Simulation summary

formula & system & functional & remark & C_Q(¹⁷O) [MHz] \\
\hline
low-density amorphous structure of InGaZnO$_4$ at 4.75 grams per cubic centimetre & O atom (bonded to 2 In and 1 Ga at 1.84 to 2.14 Å), defect-free, quenched sample 2 & LAK on r2SCAN geometries & such values missed their lab check; a learned potential made the glass & 4.00 \\